Calculated properties

At the HSE06 hybrid DFT level, Br on O's site in amorphous Al2O3 (mean over sites) (remark: this method missed its lab check; a learned potential made the glass; only 1 of 6 sites gave a value) shows a vertical level above valence band (charge 0 to -1) of 5.03 eV, a vertical level below conduction band (charge 0 to -1) of 0.25 eV, a vertical level above valence band (charge -1 to 0) of 2.10 eV and a vertical level below conduction band (charge -1 to 0) of 3.42 eV. According to HSE06 hybrid DFT, Cr on Ta's site in amorphous Ta2O5 (mean over sites) (remark: this method missed its lab check; a learned potential made the glass) has a vertical level above valence band (charge +1 to 0) of 3.05 eV, a vertical level below conduction band (charge +1 to 0) of 1.84 eV, a vertical level above valence band (charge 0 to -1) of 3.45 eV, a vertical level below conduction band (charge 0 to -1) of 1.44 eV, a vertical level above valence band (charge -1 to 0) of 0.54 eV and a vertical level below conduction band (charge -1 to 0) of 4.34 eV. According to HSE06 hybrid DFT, a P-on-O substitution in non-crystalline Hf12.5Al25O62.5 (averaged over sites) (remark: this method missed its lab check; a learned potential made the glass; only 3 of 6 sites gave a value) has a vertical level above valence band (charge +1 to 0) of 5.32 eV and a vertical level below conduction band (charge +1 to 0) of 0.28 eV. At the HSE06 hybrid DFT level, Mo on Si's site in amorphous Si2N2O (mean over sites) (remark: this method missed its lab check in oxides; a learned potential made the glass; only 3 of 6 sites gave a value; often inside a band) shows a vertical level above valence band (charge +1 to +2) of -0.30 eV and a vertical level below conduction band (charge +1 to +2) of 5.15 eV.